Q: What does r²SCAN+rVV10 give for Ba₂Pt₃Ge₃ (P6₃/mcm)?
A: The formation energy is -0.6 eV atom⁻¹.

Q: What does r2SCAN meta-GGA give for Zn5SeS4 (I-4m2)?
A: The formation energy is -0.9 eV atom⁻¹.

Q: What does r2SCAN meta-GGA give for Zn₅O₄F₂ (Pnnm)?
A: The formation energy is -1.9 eV atom⁻¹.

Task: estimate the r2SCAN meta-GGA result for CaPt₅ (P6/mmm).
Answer: formation energy -0.6 eV atom⁻¹

Task: estimate the r2SCAN meta-GGA result for CaAl₂S₄ (I422).
Answer: formation energy -1.6 eV atom⁻¹

Task: estimate the r2SCAN meta-GGA result for Rb₂Mg₇Mo₁₂O₃₂ (R3̄m).
Answer: formation energy -2.3 eV atom⁻¹

Q: What does r²SCAN+rVV10 give for Mg2Sc3S5 (I4/mmm)?
A: The formation energy is -2.0 eV atom⁻¹.

Task: estimate the r²SCANh result for Cu₈Cd₇PdAl₈S₂₄ (Cm).
Answer: formation energy -0.9 eV atom⁻¹

Task: estimate the r2SCAN meta-GGA result for CdAl₂SiP₄ (Pmn2₁).
Answer: formation energy -0.5 eV atom⁻¹

Task: estimate the DFT-LDA result for Y₁₆AlSi₁₁ (P4̄).
Answer: formation energy -0.7 eV atom⁻¹

Task: estimate the r2SCAN meta-GGA result for Ba6Ga12O23(O2) (C2).
Answer: formation energy -2.4 eV atom⁻¹

Q: What does r²SCAN+rVV10 give for ordered Mg₀.₈Cd₀.₂Te (I4̄)?
A: The formation energy is -0.9 eV atom⁻¹.

Q: What does r²SCAN+rVV10 give for Bi23CmSe30S6 (Cm)?
A: The formation energy is -0.4 eV atom⁻¹.

Q: What does r2SCAN meta-GGA give for pyrite-type GeN2 (Pa-3)?
A: The formation energy is 0.2 eV atom⁻¹.

Task: estimate the r2SCAN meta-GGA result for Sc6PtCd (F4132).
Answer: formation energy -0.3 eV atom⁻¹

Task: estimate the r2SCAN meta-GGA result for Pb₂ThO₄ (R3̄m).
Answer: formation energy -2.4 eV atom⁻¹